Compound & Symmetry & Case & Functional & Remark & Result \\
\hline
non-crystalline Ga-Zn oxide of metal composition Ga:Zn = 5:1 & - & Ga atom (bonded to 4 O; 3.97 Å from the defect) at interstitial H (charge -1; as a hydroxyl; nearest metals Ga at 2.4 Å, Ga at 2.5 Å, Zn at 2.8 Å, Ga at 2.9 Å and Ga at 3.0 Å) & HSE06 on r2SCAN geometries & such values missed their lab check; a learned potential made the glass; metals trap two of the electrons; includes a lasting rearrangement of the glass; the sign means little, as η is near 1 & C_Q(⁷¹Ga) -8.4 MHz \\
native O atom near the interface of HfO2 on Si(001) & - & 0.1 Å into the amorphous HfO2 from interface 2, the lower (001) face of Si against HfO2, total charge +1, reaction: H in a bond of the channel → H on the interface's O & DFT (r2SCAN) & one path at one site in one model; an end point may not be fully relaxed; more than one step, with one saddle converged; the path dips below its end; not checked against measurements & reverse reaction barrier 0.97 eV \\
bare Ir(111) & - & band of the rock of CH3 bonded to Ir (2 modes per cell) at the reacting site after the step Pt(MeCp)Me3 → Pt(MeCp)Me2* + Me*, 1.0 nm² cell & r2SCAN+rVV10 & not checked against measurements; other bonds also changed, which the equation doesn't show; the product may have lower forms & infrared band strength per cell for out-of-plane polarisation 0.3 km/mol \\
charge-compensated In-doped tetragonal ZrO2 (P42/nmc) with In on 6.25% of cation sites and vacancies on 1.56% of O sites & - & epitaxial constraint: polar phase (111), biaxial strain +2%, orientation of lowest energy for this phase, 1 SQS, Zr30In2O63 & r2SCAN+rVV10 & this method missed its lab check; the tetragonal cell is distorted, and is tetragonal only on average & total energy relative to the ferroelectric orthorhombic (Pca2_1) film 2.4 meV per formula unit \\
Ni & Fm-3m, cubic & freestanding [110]-oriented nanowire, 0.87 nm in diameter,, temperature 300 K, axial current flow, 14 atoms in the 1D unit cell & DFT (PBEsol) & not checked against measurements & ballistic Landauer conductance 12.7 G₀; ballistic Landauer conductance per cross-sectional area G/A 1.66 ×10¹⁵ S/m²; ballistic conductance per area normalized to the bulk value 0.871; conductivity relative to bulk at the same constant relaxation time 0.866; relative contribution of the majority spin channel to the total ballistic conductance 33 % \\
pre-reactive complex for the silylation reaction ReCl5 + SiHCl3 → Re(SiCl3)Cl4 + HCl in the gas phase & - & triplet state & r2SCAN-D4//ωB97X-D3(BJ) & not checked against measurements; strong spin-orbit coupling is left out & ΔH_298 with respect to the isolated reactants -8.6 kJ mol⁻¹ \\
a-SiO2 (4.1 OH/nm²) & - & reaction O-H* + O-SiHMe(OEt)* → (O)2SiHMe* + EtOH (later ligand exchange; following O-H* + SiHMe(OEt)2 → O-SiHMe(OEt)* + EtOH; the grafted Si is bonded to one O of the surface), periodic cell with a 1.45 nm² cross section & r2SCAN+rVV10 & one patch of a glass that a learned potential made; the reference surface relaxed to a lower form & zero-point energy correction to the activation energy -0.07 eV; ΔZPE (reactants → separated products) 0.00 eV \\
reaction MoI* → Mo* + I* on Mo/Si-terminated tetragonal MoSi2(110) & - & - & RPBE//rev-vdW-DF2 & this method puts whole depositions too far uphill & surface reaction energy ΔE, each adsorbate in its own cell 0.57 eV \\
the aqueous conversion of [Ge(C4H5O5)(OH)3] (tetrahedral, singlet, ligand bound by 1 alcohol O, protonated at carboxyl O ×2) to [Ge(C4H4O5)(OH)2(H2O)] (trigonal bipyramidal, singlet, ligand bound by 1 alcohol O and 1 carboxyl O, protonated at carboxyl O) & - & balanced by liquid water; ligand, in any protonation state: L-malate & PBE0-D3(BJ)/SMD//B3LYP-D4 with no outer waters & not checked against measurements & standard free energy change ΔG° at 25 °C -10.5 kJ mol⁻¹ \\
2×1-reconstructed Si(001), otherwise H-terminated & - & reaction GeCl4(g) → GeCl3* + Cl* (dissociative adsorption) at neighbouring atoms of two dimers in one row (bare Si and bare Si), 2.36 nm² slab cell & transition-state theory on HSE06-D3(BJ)//r2SCAN+rVV10 & r2SCAN+rVV10 missed its lab check on barriers; a lower path may exist & lg(k/s⁻¹), adsorbed state → TS, at 800 °C 11.5; lg(k/s⁻¹), adsorbed state → TS, at 1000 °C 11.7 \\
a-InGaZnO (In:Ga:Zn = 1:4:1) & - & Ga atom (bonded to 4 O; 3.56 Å from the defect) at an O vacancy holding one H (charge -1; as H on metal; the missing O was bonded to 3 Ga and 1 Zn; nearest metals Ga at 1.5 Å, Ga at 1.8 Å, Zn at 2.2 Å, Ga at 2.4 Å and Zn at 3.4 Å) & HSE06 on r2SCAN geometries & such values missed their lab check; a learned potential made the glass; it may ionize in a larger cell; metals trap two of the electrons, and in HSE06 such forms are almost never as stable as charge +1 & C_Q(⁷¹Ga) -10.5 MHz \\
gas-phase dissociation SbMe2(NEt2) → SbMe2 + NEt2 & - & - & ωB97M-V//ωB97X-D3(BJ) & not checked against measurements & D_0 2.17 eV \\
wurtzite AlN & P63mc & Pd on Al's site, charge 0, spin 3/2, about C3v symmetry, nucleus: Al with 4 N at 1.88 to 1.89 Å, 3.11 Å from the atom with the most spin, mean of 3 alike & DD-PBE0 on HSE06 geometries & - & ²⁷Al quadrupolar coupling constant 2.19 MHz; spin density integrated over the atom's Voronoi cell 0.006 electrons \\
gaseous CoF(iPr-amd) & - & name: (N,N'-diisopropylacetamidinato)fluorocobalt & binary-encounter-Bethe (BEB) theory on G0W0 levels//ωB97X-D3(BJ) & not checked against measurements & maximum total electron-impact ionization cross section 30.4 Å²; electron energy at which the ionization cross section peaks 84 eV \\
substitutional Zr atom in the top layer of Cu(110) & - & - & rev-vdW-DF2 & - & perpendicular height of zirconium measured from the outermost atoms of the clean surface 0.35 Å; shift of Zr from its lattice site 0.35 Å; nearest-neighbor Zr–Cu distance 2.63 Å; Zr Bader charge 1.23 e; maximal displacement magnitude among host atoms 0.07 Å \\
GaAs & - & Ga-H pair (Ga_As–H_i), charge 0, spin 1/2, about Cs symmetry, nucleus: Ga with 3 As at 2.43 to 2.45 Å, 1 Ga at 2.57 Å and 1 H at 2.74 Å, 2.57 Å from the atom with the most spin & hybrid DFT (HSE06) & the isotropic part lacks core polarization & gallium-69 contact hyperfine constant 317 MHz; anisotropic part (A∥ − a_iso)/2 of the ⁶⁹Ga hyperfine interaction 69.4 MHz \\